DFT results

We ran RPBE ΔSCF on r2SCAN+rVV10 geometries on a surface Ti atom (bonded to 5 N, and to N of the adsorbate; 0.1 Å above the adsorbate-free surface's top heavy atom) beside the adsorbed product of the step HfCp(NMe2)3 → Hf(C5H5)(NMe2)2* + NMe2* on bare TiN(100) (coverage 0.86 per nm²) (remark: its lab check passed, but had no case like this; the program warned about the relaxation's electronic state; its calibration, in a metal, may not carry over; the product may have lower forms) and found that its core-level Ti 2p3/2 binding energy (from the Fermi level, calibrated to one measured line) is 455.17 eV.

When a surface Ti atom (bonded to 8 Si, and to In of the adsorbate; 0.1 Å below the adsorbate-free surface's top heavy atom) beside reacted InMe3 (split into C2H6In (on Si and Ti) and CH3 (on Si)) on clean C54 TiSi2(001) surface (θ = 0.64 nm⁻²) is calculated with PBEsol ΔSCF on r2SCAN+rVV10 geometries (remark: its lab check passed, but had no case like this; the thin slab distorts; the surface is metastable, as it has a lower form; its calibration, in a metal, may not carry over; other products may be lower), the core-level Ti 2p3/2 binding energy (from the Fermi level, calibrated to one measured line) is 453.82 eV.